Crystal & Space group & Method & Average volume per atom [Å³ per atom] \\
\hline
Pt$_5$MgSi & #123 & DFT-r2SCAN & 15.5 \\